Simulation summary

According to rev-vdW-DF2, IrF6 adsorbed on Al/Ir-terminated IrAl(110) precovered with 7.8 H per nm² (1.02 nm² cell) (remark: the layer rearranges into a higher form than its reference, and a lower one may exist; an adsorbed state may be short-lived) has a shortest adsorbate-surface Ir-Ir bond length of 2.71 angstrom, a shortest interfacial F–Al bond, adsorbate F to surface Al of 1.74 angstrom and a maximum Ir-F bond length within the adsorbate of 2.29 angstrom.